{"formula": "CsIn2", "sg": "Imma", "xc": "HSEsol+SOC", "calculated band gap [eV]": 0.0}
{"formula": "palmierite-type barium orthovanadate", "xc": "r²SCAN", "remark": "without LO-TO splitting", "highest phonon wavenumber at q = 0 (without LO–TO splitting) [cm-1]": 872}
{"formula": "B3PSb2", "sg": "P3m1", "xc": "HISS+SOC", "cell volume per atom [Å³/atom]": 16}
{"formula": "Fe7Al2", "sg": "P-3m1", "case": "biaxial ε∥ = +3.6%, (0001) plane", "xc": "GGA-PBEsol", "wavenumber of the lowest-lying optical phonon at the Brillouin zone centre (negative if imaginary) [cm-1]": 109.2}
{"formula": "CaCdZnS3", "sg": "Cm", "xc": "GGA-PBEsol", "E_f [eV atom⁻¹]": -1.1}
{"formula": "Cu3Al5", "sg": "P2/m", "xc": "vdW-DF2", "cell volume per atom [Å³/atom]": 15}
{"formula": "KZnP", "sg": "P63/mmc", "xc": "PET-OMat-S (machine-learned potential)", "E_f [eV atom⁻¹]": -0.5}
{"formula": "Sr2YBiO6", "sg": "C2/m", "xc": "r²SCAN", "low-frequency dielectric constant": 23}
{"formula": "WTiS2Se2", "sg": "P-6m2", "xc": "rVV10", "wavenumber of the lowest-lying optical phonon at the Brillouin zone centre (negative if imaginary) [cm-1]": 20.80}
{"formula": "CaLaRhCu", "sg": "Amm2", "xc": "GGA-PBEsol", "cell volume per atom [Å³/atom]": 23}
{"formula": "TiTaPtAl5", "sg": "Pmm2", "xc": "PET-OMat-S (machine-learned potential)", "bulk modulus B0 [GPa]": 129}
{"formula": "AlSiCN", "sg": "P3m1", "case": "biaxial ε∥ = -2.4%, (0001) plane", "xc": "r²SCAN", "low-frequency dielectric constant": 9}